Calculated properties

We ran HSE06 on r2SCAN geometries on an O atom (bonded to 1 In, 1 Ga and 1 Zn; 3.69 Å from the defect) at interstitial H (charge -1; as a hydroxyl; nearest metals Zn at 2.5 Å, Ga at 2.6 Å, In at 2.7 Å, Zn at 2.8 Å and Ga at 3.0 Å) in low-density a-InGaZnO4 (ρ = 5.53 g/cm³) (remark: such values missed their lab check; a learned potential made the glass; the structure isn't a minimum in HSE06; metals trap two of the electrons, and in HSE06 such forms are almost never as stable as charge +1; includes a lasting rearrangement of the glass) and found that its ¹⁷O QCC (C_Q) is -3.76 MHz.